DFT results

When a (110) film of PdAuIn2 (about 12 Å thick, with Sb for the outermost In) is calculated with DFT (r2SCAN) (remark: doubtful), the N(E) within ~0.2 eV of EF is 0.295 states/eV per atom.

When a (100)-oriented surface of ZrNiCuSi2 (zirconium nickel copper silicide) [I-4m2] (d_slab = 3.7 Å) is calculated with DFT (r2SCAN), the N(E) within ~0.2 eV of EF is 0.449 states/eV per atom.

We ran WC on PdSbF6 [Fm-3m] (remark: doubtful: this method may have relaxed the cell to another structure than the given one) and found that its N(E) within ~0.2 eV of EF is 0.478 states/eV per atom.

We ran r2SCAN+D3(BJ)-ATM on a (100)-oriented surface of CaAu2In2 intermetallic [I4/mmm] (d_slab = 6.5 Å) (remark: doubtful) and found that its N(E) within ~0.2 eV of EF is 0.627 states/eV per atom.